YNiAuZn [R3m], +0.75% biaxial strain parallel to (0001) | DFT-r2SCAN | minimum optical phonon frequency ω_min at the Γ point (imaginary modes negative): 89.44 cm^-1
Sc₆O [P-31m], under uniaxial strain of -3% in the [0001] direction | DFT-PBEsol | minimum optical phonon frequency ω_min at the Γ point (imaginary modes negative): 160.8 cm^-1
GeSi2 [P-3m1], +3% biaxial strain in the (0001) plane | DFT-r2SCAN | minimum optical phonon frequency ω_min at the Γ point (imaginary modes negative): 81.04 cm^-1 | directionally averaged lattice thermal conductivity κL at 300 K: 64.76 W/m-K | κ_lat ⊥ c at 300 K: 71.56 W/m-K | orientation-averaged phonon thermal conductivity at 300 K for isotopically pure material: 75.11 W/m-K
MnV₃P₂ [I4mm] | DFT-PBEsol | minimum optical phonon frequency ω_min at the Γ point (imaginary modes negative): 164.1 cm^-1
Hf₂S [P6₃/mmc], under uniaxial strain of -1.2% in the [11-20] direction | DFT-PBEsol | minimum optical phonon frequency ω_min at the Γ point (imaginary modes negative): 73.76 cm^-1
Ag5Cu [P4/mmm] | DFT-PBEsol | minimum optical phonon frequency ω_min at the Γ point (imaginary modes negative): 59.71 cm^-1
Si₃Ge₂Sn [Imm2] | DFT-r2SCAN | minimum optical phonon frequency ω_min at the Γ point (imaginary modes negative): 77.40 cm^-1
SrCaPb2O6 [Pmc21] | DFT-r2SCAN | minimum optical phonon frequency ω_min at the Γ point (imaginary modes negative): 58.10 cm^-1